Calculated properties

## O vacancy near the interface in HfO2/SiO2/Si(110), 0.3 Å into the amorphous SiO2 from interface 1, the upper (110) face of Si against SiO2, total charge 0, reaction: Si-Si + H2 → Si-H + H-Si
HISS results
remark: one path at one site in one model; not checked against measurements
forward reaction barrier: 1.15 eV
reverse energy barrier: 2.60 eV
reaction energy: -1.45 eV

## regular O site near the interface between amorphous InGaZn4O7 and amorphous Al2O3 on top of it, 0.4 Å into the amorphous Al2O3 from interface 2, total charge +1, reaction: O-H → H on another O, sought towards the channel's middle
HISS results
remark: one path at one site in one model; not checked against measurements
forward reaction barrier: 0.36 eV
reverse energy barrier: 0.72 eV
reaction energy: -0.36 eV

## a Si dangling bond (backed by two Ge and one O) near the interface of HfO2/SiO2 on Si0.75Ge0.25(001) strained to Si, 0.4 Å into the Si0.75Ge0.25 from interface 4, the lower (001) face of Si0.75Ge0.25 against SiO2, total charge 0, reaction: Si-H + H2O → Si-OH + H2
HISS results
remark: one path at one site in one model; the molecule starts bonded to another atom; more than one step, with one saddle converged; not checked against measurements
forward reaction barrier: 2.62 eV

## regular Si-O bond near the interface of SiO2 on the polar faces of 4H-SiC, 1.7 Å into the amorphous SiO2 from interface 1, the Si face, (0001), of 4H-SiC against SiO2, total charge 0, reaction: Si-O + H2 → Si-H + H-O
RPBE results
remark: one path at one site in one model; not checked against measurements
forward reaction barrier: 2.70 eV
reverse energy barrier: 1.03 eV
reaction energy: 1.67 eV

## regular Ga–O bond near the interface between amorphous InGa3Zn2O8 and amorphous HfO2 on top of it, 1.6 Å into the amorphous InGa3Zn2O8 from interface 2, total charge 0, reaction: Ga-O + H2O → Ga-OH + H-O
HISS results
remark: one path at one site in one model; not checked against measurements
forward reaction barrier: 2.09 eV
reverse energy barrier: 1.84 eV
reaction energy: 0.25 eV

## a Si dangling bond (backed by three Si) near the interface of HfO2 on Si(001), 0.6 Å into the Si from interface 1, the upper (001) face of Si against HfO2, total charge 0, reaction: among the atoms of Si• + HF, a step that breaks Si-Si, Hf-F and O-H and forms Si-F, Si-H and O-Hf
r2SCAN+rVV10 results
remark: one path at one site in one model; a more direct path may be much lower; an end point may not be fully relaxed; more than one step, with one saddle converged; not checked against measurements
forward reaction barrier: 1.41 eV

## a Si dangling bond (backed by one Ge, one O and one Si) near the interface of SiO2 on Si0.5Ge0.5(001) strained to Si, 0.7 Å into the Si0.5Ge0.5 from interface 2, total charge +1, reaction: among the atoms of Si-H + H on an anion, a step that breaks O-H and forms H-H
r²SCAN results
remark: one path at one site in one model; a more direct path may be much lower; the same calculation in HSE06 missed its lab check
forward reaction barrier: 0.15 eV
reverse energy barrier: 0.09 eV

## O vacancy near the interface between monoclinic HfO2(001) and amorphous SiO2, HfO2 on top, 2.5 Å into the monoclinic HfO2 from interface 1, total charge +1, reaction: H in the O vacancy → the vacancy + H on a nearby anion
r²SCAN results
remark: one path at one site in one model; not checked against measurements
forward reaction barrier: 3.11 eV
reverse energy barrier: 0.80 eV
reaction energy: 2.31 eV